K<sub>2</sub>Mo<sub>6</sub>S<sub>3</sub>Se<sub>3</sub> in P-6 by r2SCAN+rVV10 => formation energy -0.88 eV per atom
Cu<sub>3</sub>Mg in R3m by r²SCAN => net magnetic moment 0.00 μB per atom
InPd<sub>7</sub> in Fm-3m by LDA => shear modulus 56 GPa, Young's modulus 154 GPa
GdTiNbO6 in Pna21 by r²SCAN => shear modulus 78 GPa, Young's modulus 201 GPa